1. electrode reaction [Sn(OH)5(H2O)]⁻ + 2 H⁺ + 2 e⁻ = [Sn(OH)3]⁻ + 3 H2O in water: PBE0-D3(BJ)/SMD//B3LYP-D4 with no outer waters (remark: the same calculation in ωB97M-V/SMD missed its lab check; the method's mean absolute error on like measurements is 0.38 V) standard electrode potential vs SHE 0.33 V
2. gas-phase dissociative ionization e⁻ + Ni(CO)2(SMe2) → Ni(CO)2 + Me2S⁺ + 2 e⁻: PBE0-D3(BJ)//ωB97X-D3(BJ) (remark: not checked against measurements) Eth (thermochemical, 0 K) 9.61 eV
3. gaseous TeCl(OEt), name: chloro(ethoxo)tellurium: r2SCAN-D4//ωB97X-D3(BJ) (remark: not checked against measurements) VIE 8.24 eV, adiabatic ionisation energy 8.04 eV, vertical EA 0.53 eV, AEA 2.06 eV, negative-ion vertical detachment energy 3.07 eV
4. amorphous InGaZnO4 of low density (5.53 g/cm³), In atom (bonded to 5 O at 2.09 to 2.20 Å), defect-free, quenched sample 7: r²SCAN (remark: such values missed their lab check, which had only other elements; a learned potential made the glass) ¹¹⁵In NMR quadrupolar coupling parameter C_Q 294 MHz, EFG asymmetry parameter η 0.20
5. wurtzite GaN with Dy on 25% of the cation sites, stress-free, one quasi-random Ga36Dy12N48 cell: HSE06 (remark: this method missed its lab check; 4f levels left out) calculated VBM–CBM gap (counting any defect levels) 3.00 eV
6. TiN(111), with a full layer of O in the places of the next N, and H on one O in three, reaction O-H* + MoO2Br2 → O-MoO2Br* + HBr, 0.93 nm² cell, gas at 10 Pa: transition-state theory on optB88-vdW//r2SCAN+rVV10 (remark: r2SCAN+rVV10 missed its lab check on sticking probabilities; the path was followed in a higher electronic state) log10 of the reactive sticking coefficient at 250 °C -2.2
7. Cu2O(100) model of the Cu native oxide, with 5.6 bridging OH sites per nm², reaction O-H* + CoCp2 → O-Co(C5H5)* + CpH (CoCp2 = bis(cyclopentadienyl)cobalt), supercell area 1.43 nm², p_gas = 10 Pa: transition-state theory on rev-vdW-DF2//r2SCAN+rVV10 (remark: this method missed its lab check on sticking probabilities; a spin crossing wasn't calculated) Arrhenius activation energy Ea with the adsorbed state as initial state, T = 250 °C 1.18 eV, lg(k/s⁻¹) for the reaction starting from the adsorbed state, 250 °C 0.2, log10 of the rate constant of the reverse reaction in s⁻¹ at 250 °C 8.6, log10 of the reactive sticking coefficient at 250 °C -11.8
8. α-quartz SiO2 in #154, complex formed by a N-on-O substitution and a Na interstitial defect (N_O–Na_i), charge 0, atom: Na with 5 O at 2.19 to 2.64 Å, 1 N at 2.32 Å and 3 Si at 2.79 to 2.82 Å, part of the defect: HSE06 ΔSCF on r2SCAN geometries (remark: such values missed their lab check, which had only other elements) Na 1s binding energy minus that of interstitial sodium in charge state +1 -1.59 eV
9. NH3* + F* → NH2* + HF* on Si-terminated RhSi(011) (MnP-type, b < a < c): rev-vdW-DF2 (remark: the saddle is mainly another motion than the bond's breaking) transition-state N–H bond length for the bond being broken 1.61 angstrom, TS H···F distance (bond formation) 0.99 angstrom, magnitude of the TS imaginary frequency with the slab atoms held fixed 36 cm-1, Bader charge on the adsorbate in the transition state (net) -0.79 e, zero-point energy contribution to the forward activation barrier -0.08 eV
10. CH3C(a) → CH3(a) + C(a), NiSi(111), Ni/Si termination: rev-vdW-DF2 C–C separation in the transition state of the bond undergoing scission 2.05 angstrom, magnitude of the TS imaginary frequency with the slab atoms held fixed 513 cm-1, Bader charge on the adsorbate in the transition state (net) -1.87 e, zero-point energy contribution to the forward activation barrier -0.08 eV
11. clean Ru(0001) vs. amorphous SiO2 with 4.1 OH/nm², initial uptake of bis(cyclopentadienyl)ruthenium after the inhibitor 3-hexyne (100 Pa; a layer with a one-molecule gap in each cell wherever it stays), precursor pressure at the surface 10 Pa: transition-state theory on r2SCAN+rVV10 (no better than guessing on published processes) (remark: this method missed its lab check on sticking probabilities; first steps on ideal surfaces, not a film's selectivity; one patch of a glass that a learned potential made; the slab has a lower form; this approach missed its lab check on selectivity; uptake on Ru(0001) is rough) log10[uptake rate on Ru(0001) / uptake rate on SiO2] at 150 °C 8.4, log10[uptake rate on Ru(0001) / uptake rate on SiO2] at 250 °C 5.9, log10[uptake rate on Ru(0001) / uptake rate on SiO2] at 350 °C 4.2
12. gas-phase reaction Ta(NtBu)(NMe2)3 + HF → Ta(NtBu)F(NMe2)2 + HNMe2: transition-state theory on ωB97M(2)//PBE0-D3(BJ) (remark: not checked against measurements; the reactants first form a complex; the barrier from the reactants' complex may be much higher) base-10 logarithm of the per-molecule reaction rate in s⁻¹ at 200 °C and p(co-reactant) = 100 Pa 5.9, base-10 logarithm of the per-molecule reaction rate in s⁻¹ at 300 °C and p(co-reactant) = 100 Pa 5.4, base-10 logarithm of the per-molecule reaction rate in s⁻¹ at 400 °C and p(co-reactant) = 100 Pa 5.0